DFT results

RPBE gives Ni diffusing along the (11-24)[1-100] STGB of hcp Ru (remark: the same calculation in r2SCAN missed its lab check) a ΔE$_{seg}$ (reference: most stable solute site in bulk Ru, negative = segregation favored) of -0.34 eV.